DFT results

OsN2F3 (space group C2/c) was studied in r2SCAN, where its largest altermagnetic splitting equals 0.36 eV, its mean altermagnetic splitting equals 0.188 eV and its lead of the best altermagnetic order over the best other equals 0.1 meV per magnetic atom.